Computed values

r2SCAN predicts that charge-compensated Lu-doped tetragonal ZrO2 (P42/nmc) with Lu on 12.5% of cation sites and vacancies on 3.12% of O sites (stress-free, one quasi-random Zr28Lu4O62 cell) (remark: not checked against measurements) has a smallest of the three pseudocubic lattice parameters of 5.119 Å, an intermediate pseudocubic lattice parameter of 5.122 Å and a largest pseudocubic lattice parameter of 5.173 Å.
harmonic transition-state theory on r2SCAN+rVV10//rev-vdW-DF2 predicts that CH2NH2_ad → CH2NH_ad + H_ad on TiSi2(021) (C49 phase, Si termination, axes b > c > a) (remark: the same calculation in rev-vdW-DF2 missed its lab check on barriers; the surface itself rearranges) has a log10(kf/s⁻¹) at 200 °C of 1.8, a log10(kf/s⁻¹) at 300 °C of 3.7, a log10(kf/s⁻¹) at 400 °C of 5.1 and a log10 kb (s⁻¹ per site, unit coverages) at 300 °C of 2.9.
r2SCAN+rVV10 predicts that Sb(OEt)3 adsorbed on hydroxylated α-Al2O3(0001), with 15.3 bridging OH per nm² (coverage 0.73 per nm², intact) has a shortest Sb_ads–O_surf bond distance of 2.56 Å, a shortest donor-H-to-acceptor distance in O-H···O hydrogen bonds from the surface of 1.79 Å and a largest Δd(Sb-O) on adsorption of 0.063 Å.
r2SCAN predicts that an In atom (bonded to 5 O; 3.85 Å from the defect) at interstitial H (charge +1; as a hydroxyl; nearest metals In at 2.6 Å, In at 2.7 Å, In at 2.8 Å, Ga at 3.0 Å and In at 3.2 Å) in amorphous phase of In-Ga-Zn-O with 10:1:1 cation stoichiometry (remark: not checked against measurements; a learned potential made the glass; without the cell's charged background, about 0.2 eV higher per unit of positive charge; with the core hole its sign may differ) has an In 1s binding energy shift in the initial-state approximation, relative to the In mean in the pristine film of 0.10 eV and an initial-state In 1s core-level binding energy shift relative to the same atom in the defect-free structure of 0.01 eV.
LAK on r2SCAN geometries gives an O atom (bonded to 4 Zn at 1.91 to 2.06 Å) in amorphous In-Zn oxide (In:Zn = 1:5) (defect-free, quenched sample 2) (remark: such values missed their lab check; a learned potential made the glass) a ¹⁷O quadrupole coupling C_Q (eQV_zz/h) of -1.95 MHz.
HSE06 (relaxed in HSE06) gives an O vacancy in amorphous Ga2O3 (180-atom sample no. 4) (remark: a learned potential made the glass; not checked against measurements; corrected for the glass's own relaxation; a lower path may be missing) a long-range migration enthalpy Em from the ground-state site, q = +2 of 1.62 eV.
PBEsol ΔSCF on r2SCAN+rVV10 geometries gives a C atom (bonded to 3 H and C) of intact adsorbed acetic acid on bare NiSi(010), in the setting Pnma, whose b is the shortest axis (coverage 0.89 per nm²) (remark: its lab check passed, but had no case like this; the thin slab distorts; the surface is metastable, as it has a lower form; at best metastable, as a reacted form is lower) a C 1s binding energy (referenced to the Fermi level, calibrated to one measured line) of 284.73 eV.
PBE0-D3(BJ)//ωB97X-D3(BJ) gives the gas-phase ion-pair formation e⁻ + SnH2(OMe2) → SnH2⁻ + Me2O⁺ + e⁻ (remark: not checked against measurements) a thermodynamic threshold (T = 0 K) of 8.98 eV.
r2SCAN on r2SCAN+rVV10 geometries gives a polar o-phase (Pca21) HfO2 (001) film with 4 layers of metal ions and vacuum on both sides (polar axis c, with 2 H2O taken up on each face and 1 × (H⁺ taken off on the positive face and H⁺ added on the negative face) per 26 Å² cell) (remark: not checked against measurements) a surface energy (mean of both faces, relative to the crystal and free H2O at 0 K) of -0.23 J/m^2, an E_rel w.r.t. monoclinic P21/c bulk and H2O(g) at 0 K of -30.7 meV per cation and an E_rel of the parent crystal (reference: bulk monoclinic P21/c) of 61.7 meV per cation.
r2SCAN+rVV10 predicts that the Zr_Nb point defect in R3c LiNbO3, located at the 180° domain wall with wall plane (11-20) (the Y wall, charge -1, defect at (0, 0, 0) of the non-polar parent's rhombohedral cell, one defect per 82 Å² of wall) has a shortest zirconium bond at the most stable domain-wall position of 2.03 Å, a Bader partial charge of the zirconium atom at its most favorable site at the domain wall of 2.70 e, a minimum bond length at Zr in the domain where the defect is lowest in energy of 2.01 Å and a Bader charge of Zr in its preferred domain of 2.68 e.
RPBE-D3//r2SCAN+rVV10 predicts that NF3 on Si(111) terminated by one H atom per surface Si atom (coverage 0.87 per nm², reacted: split into NF2 (on Si) and F (on Si), 1 F-N bond opened) (remark: not checked against measurements; other products may be lower) has a reactive adsorption energy E_ads vs. gas-phase adsorbate (more negative = stronger binding) of -1.91 eV.
HSE06 on r2SCAN geometries gives an O atom (bonded to 3 In; 3.86 Å from the defect) at interstitial H (charge -1; as H on metal; nearest metals In at 1.9 Å, In at 1.9 Å, In at 2.7 Å, In at 2.7 Å and In at 3.4 Å) in amorphous In2O3 (remark: such values missed their lab check; a learned potential made the glass; usually not the lowest form at this charge; includes a lasting rearrangement of the glass) a ¹⁷O quadrupole coupling C_Q (eQV_zz/h) of 4.90 MHz.
rev-vdW-DF2 predicts that the band of the rock of CH3 bonded to Si (mixed with the motion of the slab's own bonds; the higher in wavenumber of 2 such; 11 modes per cell) on amorphous SiO2 with 4.1 Si-CH3 per nm² (1.5 nm² cell) (remark: not checked against measurements; one small patch, and a learned potential made the glass; less sure, as it couples to atoms that were held) has an IR intensity per cell with the field normal to the surface of 120 km/mol.
RPBE//rev-vdW-DF2 gives the reaction Hf(NH3)* → Hf* + NH3* on Hf/N-terminated HfN(100) (remark: the program warned about an electronic state) an activation energy from the adsorbed reactant of 0.80 eV.
HSE06 on r2SCAN geometries gives an O atom (bonded to 3 In; 3.00 Å from the defect) at an O vacancy (charge +2; the missing O was bonded to 1 In and 2 Ga; nearest metals In at 2.0 Å, Ga at 2.6 Å, Ga at 2.7 Å, Zn at 3.1 Å and Zn at 3.3 Å) in amorphous In-Ga-Zn oxide (In:Ga:Zn = 2:1:1) (remark: such values missed their lab check; a learned potential made the glass) a ¹⁷O quadrupole coupling C_Q (eQV_zz/h) of 6.04 MHz.
a mean-field microkinetic model on rev-vdW-DF2 (worse than guessing on published processes) predicts that the Ru(CO)5/CH3OH thermal ALD process for Ru on Ru(0001) (doses: 10 Pa for 2 s then 100 Pa for 10 s, with 5 s purges) (remark: this model missed its lab check; the model has no sink for the precursor's carbon, so any that stays limits growth; unlimited, CVD-like growth from an endless supply of gas, with solid C favoured) has a net Ru atom uptake per ALD cycle at 100 °C of 2.7 atoms/nm², a net Ru atom uptake per ALD cycle at 200 °C of 1900 atoms/nm², a net Ru atom uptake per ALD cycle at 300 °C of 95000 atoms/nm² and a net Ru atom uptake per ALD cycle at 400 °C of 130000 atoms/nm².
RPBE-D3//r2SCAN+rVV10 predicts that N2H4 adsorbate on a substrate-free WSe2 monolayer (coverage 0.66 per nm², intact) (remark: not checked against measurements) has an adsorption energy, negative when adsorption is favourable of -0.28 eV.
ωB97M-V//ωB97X-D3(BJ) gives the gas-phase silylation InF3 + SiH4 → In(SiH3)F2 + HF an Eckart κ(T) for the highest transition state at T = 100 °C of 3.4, an Eckart κ(T) for the highest transition state at T = 200 °C of 2, an Eckart κ(T) for the highest transition state at T = 300 °C of 1.6 and an Eckart κ(T) for the highest transition state at T = 400 °C of 1.4.
r2SCAN+rVV10 predicts that a single Mo adatom on one pseudomorphic layer of Zn grown on Cu(100) (remark: this method missed its lab check on metal adatoms; the adatom is metastable, as it's lower once it enters or rearranges the surface; the adatom is partly embedded, or the surface buckles under it; the added element's arrangement is assumed) has an energy of adsorption from the free atom (negative for stable adsorption) of -2.706 eV.
r2SCAN gives Ir in Fm-3m, No. 225 (under a constant hydrostatic tension of 2 GPa, in tension along [111], other stresses relaxed, stress and strain counted from the hydrostatic state) (remark: past the first instability in r2SCAN) a strain perpendicular to both the pulling direction and [1-10] at 7.5% axial extension of -1.2 %, a strain perpendicular to both the pulling direction and [1-10] at 10% axial extension of -1.5 %, a strain perpendicular to both the pulling direction and [1-10] at 12.5% axial extension of -1.8 %, a strain perpendicular to both the pulling direction and [1-10] at 15% axial extension of -2.2 %, a strain perpendicular to both the pulling direction and [1-10] at 17.5% axial extension of -2.5 % and a strain perpendicular to both the pulling direction and [1-10] at 20% axial extension of -2.8 %.
ωB97M-V/SMD//B3LYP-D4 with 12 explicit outer waters and a learned potential's vibrations gives the aqueous conversion of [Zn(HCO3)(OH)(H2O)4] (octahedral, singlet, ligand bound by 1 O, protonated at O) to [Zn(HCO3)(OH)(H2O)2] (tetrahedral, singlet, ligand bound by 1 O, protonated at O) (balanced by liquid water; ligand, in any protonation state: carbonate) (remark: not checked against measurements; unsure by about 10 kJ/mol) a standard free energy change ΔG° at 25 °C of 0.0 kJ/mol.
r2SCAN predicts that an O vacancy near the interface of amorphous Al2O3 on bixbyite In2O3(001) (1.2 Å into the amorphous Al2O3 from interface 1, total charge +1, reaction: H in the O vacancy → the vacancy + H on a nearby anion) (remark: one path at one site in one model; may include a change elsewhere in the stack; only H's modes are counted; not checked against measurements) has a zero-point energy correction to the forward activation energy, with hydrogen of -0.072 eV, a zero-point vibrational energy (ZPVE) correction to the forward barrier height, deuterium case of -0.051 eV, a zero-point shift of the backward barrier, protium of -0.170 eV, a zero-point correction to the reverse barrier with deuterium of -0.120 eV, a change in reaction energy due to zero-point energy, for hydrogen of 0.097 eV and a ZPE correction to ΔE_rxn with D in place of H of 0.069 eV.
PBE0-D3(BJ)//ωB97X-D3(BJ) predicts that gaseous CCl3I (name: trichloroiodomethane) (remark: not checked against measurements) has an adiabatic ionization potential (cation consists of loosely bound fragments) of 9.33 eV, a vertical electron affinity of 0.77 eV, an adiabatic electron affinity (EA_a) of 1.86 eV and a first VDE of the corresponding monoanion of 2.78 eV.
RPBE//rev-vdW-DF2 predicts that the reaction Al(CH3)2Cl* → Al(CH3)Cl* + CH3* on Mo(321) (remark: a lower path, on which other bonds change too, may exist; it probably has a faster way to split; further bonds break past the saddle) has an activation energy from the adsorbed reactant of 0.34 eV and an apparent activation energy relative to the gas-phase reactant of -1.06 eV.
r2SCAN+rVV10 gives a single ruthenium adatom on Ta(110) whose surface layer is a quarter Sb (remark: probably depends on the cell's size; the added element's arrangement is assumed) a d(ad–Ta), shortest, most stable site of 2.43 Å, a Δz from the clean surface's topmost atom, at the most stable binding site of 1.35 Å, a net atomic charge from Bader analysis at the most stable site of -0.87 e and an absolute value of the Hirshfeld-projected spin moment on the adatom, most stable site of 0.00 μB.
transition-state theory on r2SCAN+rVV10 (no better than guessing on published processes) gives the initial uptake of tetrakis(dimethylamido)hafnium after the inhibitor butylphosphonic acid (100 Pa; a layer with a one-molecule gap in each cell wherever it stays) on model native CuO_x surface (Cu2O(100), 5.6 bridge-bonded OH per nm²) relative to an amorphous HfO2 surface (6.7 OH per nm²) (precursor at 10 Pa) (remark: this method missed its lab check on sticking probabilities; first steps on ideal surfaces, not a film's selectivity; one patch of a glass that a learned potential made; this approach missed its lab check on selectivity; uptake on HfO2 may be too high; uptake on oxidised Cu is rough) a log10(rate on oxidised Cu / rate on HfO2) at 150 °C of -31.1 and a log10(rate on oxidised Cu / rate on HfO2) at 250 °C of -26.1.
r2SCAN+rVV10 predicts that the ligand transfer O* + CCl4 → O-CCl3* + Cl*, which hands Cl to a top Mg atom (originally bonded to 5 O) on MgO (100) surface, no adsorbates (1.41 nm² cell) (remark: not checked against measurements; a lower path may exist; a structure isn't fully relaxed; its electronic state is in doubt; the ligand ends on another atom; the saddle may be that of another motion) has a barrier height measured from the adsorbed state of 1.68 eV, an energy of the TS referenced to the separated reactants of 1.16 eV, a reverse reaction barrier of 2.66 eV and a maximum energy climb along the reaction path, from any state to a later one of 1.68 eV.
optB88-vdW//rev-vdW-DF2 predicts that CHCHCHCO* on Rh(111) (remark: the same calculation in rev-vdW-DF2 missed its lab check) has a formation energy relative to CH4(g), H2O(g) and H2(g) of 4.08 eV.
ωB97X-D3(BJ) predicts that gaseous PCl2Br⁻ (doublet, anion of: bromodichlorophosphine) has a min. P-Cl distance (centre to ligand) of 2.062 Å, a longest P–Cl distance from the central atom to a ligand of 2.269 Å, a phosphorus–bromine distance of 2.623 Å, a smallest Br–P–Cl valence angle of 91 deg, a largest Br–P–Cl bond angle of 169 deg and a Cl–P–Cl angle of 93 deg.
LAK on r2SCAN geometries predicts that an O atom (bonded to 2 In and 1 Ga; 3.08 Å from the defect) at an O vacancy holding two H (charge 0; as two H on metals; the missing O was bonded to 2 In and 1 Ga; nearest metals Ga at 1.8 Å, In at 2.3 Å, In at 2.4 Å, Ga at 3.2 Å and Ga at 3.4 Å) in InGaZnO4 (amorphous, low density, 5.24 g/cm³) (remark: such values missed their lab check; a learned potential made the glass) has a ¹⁷O quadrupole coupling C_Q (eQV_zz/h) of 4.52 MHz.
ωB97X-D3(BJ) predicts that gaseous TaCl4(OPh) (name: tetrachloro(phenoxo)tantalum) has a largest Cl–Ta–O bond angle of 176 deg.
r2SCAN gives an O atom (bonded to 1 In, 1 Ga and 1 Zn; to 2 In, 1 Ga and 1 Zn without the defect; 2.18 Å from the defect) at interstitial H (charge -1; as a hydroxyl; nearest metals Zn at 2.4 Å, In at 2.6 Å, In at 2.8 Å, In at 2.9 Å and In at 3.1 Å) in amorphous phase of In-Ga-Zn-O with 5:1:6 cation stoichiometry (remark: such values missed their lab check; a learned potential made the glass; metals trap two of the electrons, and in HSE06 such forms are almost never as stable as charge +1; includes a lasting rearrangement of the glass) a ¹⁷O quadrupole coupling C_Q (eQV_zz/h) of -2.01 MHz and an asymmetry ηQ of the quadrupole coupling tensor of 0.37.